First-principles data

iron chromium cobalt oxide (Fe2Cr3CoO8) (Cm) was studied in PBE+U, where its theoretical lowest unoccupied minus highest occupied band energy on the Brillouin-zone sampling grid (can exceed the band gap, 0 if smaller than 0.1 eV) equals 1.11 eV.
cubic SrTiO3 (Pm-3m) (biaxially strained by +2% in the (001) plane) was studied in DFT-LDA (remark: doubtful), where its directional harmonic mean hole mass ⟨1/m_h*⟩⁻¹ equals 1.218 mₑ.
SrNiOTe (Cmcm) (under an applied pressure of 2 GPa) was studied in r²SCAN+SOC (remark: doubtful: the average over energy may be far from the value at the Fermi level itself, and can even change the other way), where its mean density of states in a window of roughly ±0.2 eV centred on E_F equals 0.265 states/eV per atom.
TaNbCN (Pmm2) was studied in GGA-PBE, where its V/N equals 11.2 Å3/atom.
Within PET-MAD-S 1.6 (machine-learned potential), tungsten molybdenum telluride (WMoTe4) (P-6m2) (remark: doubtful: it includes the strain energy of another functional's geometry) is found to have a formation energy from the elements of -0.19 eV atom⁻¹.
Within r2SCAN meta-GGA, ZnGe3O7 (C2) is found to have an electron effective mass of 0.28 mₑ.
Within DFT-LDA, hafnium titanium oxide (HfTi3O8) (P2/m) is found to have a directional harmonic mean hole mass ⟨1/m_h*⟩⁻¹ of 2.112 mₑ.
Within PBE+D3(BJ), indium telluride (InTe) (R3m) (at the lattice parameters of InSe) (remark: doubtful) is found to have an elastic modulus C44 of 16.58 GPa and a VRH Poisson's ratio of 0.364.